DFT-r2SCAN run on an O vacancy near the interface of amorphous SiO2 on amorphous InGaZnO4, 0.3 Å into the amorphous SiO2 from interface 1, total charge 0, reaction: the O vacancy + H2 → 2 H on its cations (remark: one path at one site in one model; may include a change elsewhere in the stack; not checked against measurements) finished: ΔE‡ (forward) = 1.29 eV, activation energy for the reverse reaction, Ea,r = 2.19 eV, energy of reaction (final minus initial state) = -0.90 eV